First-principles data

[PET-OMat-S (machine-learned potential)] In2ScKBr6 in R3: lowest optical-branch frequency at the BZ center (negative for an imaginary mode) = 34.52 1/cm
[PET-OMat-S (machine-learned potential)] PdRh6Mg in C2/m: lowest optical-branch frequency at the BZ center (negative for an imaginary mode) = 118.7 1/cm